Calculated properties

Q: What does r²SCAN+rVV10 give for polar orthorhombic (Pca21) ZrO2 with Al on 18.8% of the cation sites and compensating vacancies on 4.69% of the O sites (stress-free, one quasi-random Zr26Al6O61 cell) (remark: the polar phase is strongly distorted)?
A: The effective coordination number of Al is 4.6, the mean bond length of Al is 1.855 Å, the effective coordination number of Zr is 6.4, the mean bond length of Zr is 2.130 Å, the effective coordination number of O is 3.0 and the mean bond length of O is 2.065 Å.

Q: What does RPBE ΔSCF on r²SCAN+rVV10 geometries give for an F atom (in CF; bonded to C) of reacted CF2 (split into CF (on Al and Ni) and F (on Al)) on bare NiAl(110) (coverage 1.08 per nm²) (remark: its lab check passed, but had no case like this; other products may be lower)?
A: The core-level F 1s binding energy (from the Fermi level, calibrated to one measured line) is 684.89 eV.